Ti$_3$TeCl$_7$ in No. 156 | r2SCAN+U+rVV10 | cell volume per atom: 26 Å³/atom
Sr$_2$Rh$_3$Si in No. 166 | r²SCAN | electric field gradient V$_{zz}$ at Sr: 3.54 ×10²¹ V/m² | quadrupole asymmetry parameter for strontium: 0.00 | Sr quadrupolar coupling constant C$_Q$ (absolute value): 26.1 MHz | highest pure quadrupole resonance frequency of strontium: 4.35 MHz | electric field gradient V$_{zz}$ at Rh: -8.72 ×10²¹ V/m² | quadrupole asymmetry parameter for rhodium: 0.50